3R-gallium monoselenide, tellurium atom occupying a selenium lattice site (site 2 of 2), 1/14 substitution by LDA (remark: doubtful: it includes the strain energy of another functional's geometry) → substitution energy 0.58 eV
Zr5SnSb2 (C2/c), In substituting for Sn, 1 in 4 by r2SCAN → substitution energy 0.27 eV
NaO2Tl (I4_1/amd, tetragonal), mercury atom occupying a sodium lattice site, 1/8 substitution by HSE06 (remark: doubtful: it includes the strain energy of another functional's geometry) → substitution energy 3.24 eV
nickel tungsten oxide (P2/c, monoclinic), yttrium atom occupying a tungsten lattice site, 1/4 substitution by PBEsol (remark: not the ground state) → substitution energy -0.23 eV
In2NP (P3m1), Ge substituting for In (site 2 of 6), 1 in 18 by PBEsol (remark: doubtful) → substitution energy -0.39 eV
Sn3PtS5Se3 (Pm), N substituting for S (site 1 of 5), 1 in 10 by HSE06+D3(BJ) (remark: doubtful: it includes the strain energy of another functional's geometry) → substitution energy 3.16 eV
PuZn2 (Fd-3m, cubic), tungsten atom occupying a plutonium lattice site, 1/8 substitution by LDA (remark: doubtful: it includes the strain energy of another functional's geometry) → substitution energy 2.06 eV
PdPt2RhSc4 (R-3m, rhombohedral), zinc atom occupying a platinum lattice site, 1/8 substitution by PBEsol → substitution energy 1.69 eV